Simulation summary

When ZnCdB$_{2}$As$_{4}$(103) surface (I$\bar{4}$2m) is calculated with r2SCAN+rVV10, the surface energy is 0.86 J/m2.